DFT results

[SevenNet-l3i5 (machine-learned potential)] monoclinic Ir3Se2Te4 in C2/m, monoclinic: cell volume per atom = 23.0 Å3/atom
[HSE06 hybrid DFT] orthorhombic Pb4SnSe2Te3 in Imm2, orthorhombic: cell volume per atom = 32.1 Å3/atom
[DFT (PBEsol)] orthorhombic Hf4Cu4Sn2Si2As3P in Fmm2, orthorhombic: cell volume per atom = 16.3 Å3/atom
[EAM (force field)] Ta3Mo5 in I4/mmm: cell volume per atom = 16.4 Å3/atom